Calculated properties

Within DFT (r2SCAN), NiAsSe [P213] is found to have a phonon free energy at 50 K of 33 meV atom⁻¹, a phonon free energy at 100 K of 30 meV atom⁻¹, a phonon free energy at 200 K of 14 meV atom⁻¹, a phonon free energy at 298 K of -13 meV atom⁻¹, a phonon free energy at 600 K of -138 meV atom⁻¹ and a phonon free energy at 1000 K of -364 meV atom⁻¹.
hexagonal BaBr<sub>2</sub> was studied in r2SCAN+rVV10 and r2SCAN (remark: signs depend on the cell's orientation), where its piezoelectric modulus e<sub>11</sub> equals -0.41 C/m².
Within r2SCAN+rVV10, BH<sub>7</sub>LiN [Pnma] (remark: has imaginary modes; without LO-TO splitting) is found to have a highest Γ-point phonon frequency of 3551 cm^-1.
MoRu<sub>7</sub> [P-6m2] was studied in DFT (r2SCAN) (remark: without LO-TO splitting), where its highest Γ-point phonon frequency equals 246 cm^-1.